Calculated properties

* loss of one H atom from adsorbed HCHO to the Ru(0001) surface, leaving HCO* and H*, at a CH₂CHCHCH₂ precoverage of 2.0 per nm², cell cross-section 1.02 nm^2: r2SCAN+rVV10//rev-vdW-DF2 (remark: the same calculation in rev-vdW-DF2 missed its lab check on clean surfaces' barriers; an adsorbed state may be short-lived) reverse reaction barrier with respect to separately adsorbed products 0.48 eV
* the reaction SiH3Cl* → SiH3* + Cl* on Ru/Si-terminated CsCl-type RuSi(110) precovered with 12.3 F per nm², 0.97 nm² cell: RPBE//rev-vdW-DF2 (remark: the surface itself rearranges; the layer rearranges into a lower form than its reference; the layer has a lower arrangement that the search missed; the barrier may be far too high, as the path may not begin at the reactant's lowest pose; counts from the reactant's rearranged layer; the top may be too high, as its layer is in a higher form than the reactant's; may include a further rebuilding of the surface; only an estimate, as no saddle converged) reverse reaction barrier with respect to separately adsorbed products 1.29 eV